- (100)-oriented F8 Ni1 Pd2 surface (#12), 13.4 Å slab: HISS (remark: not the ground state) largest local magnetic moment (spin contribution) 1.783 μB
- tetrataenite (FeNi), (110) face, 7.0 Å slab: DFT (PBEsol) vacuum work function 4.73 eV